DFT results

Mg3SnTe4 (P4/mmm) by GGA-PBEsol → average volume per atom 27.3 Å^3/atom
CsNaLi$_{4}$AsP (Pmm2) by DD-RSH-CAM → theoretical min. direct gap 1.282 eV
IrGe$_{2}$ (Pnnm) by r2SCAN-L → density of electronic states g(E) within roughly 0.2 eV on either side of the Fermi level 0.413 states/eV per atom
half-Heusler ZrNiGe, +1.5% (001) biaxial strain by evGW0@r2SCAN → theoretical band-gap energy 1.25 eV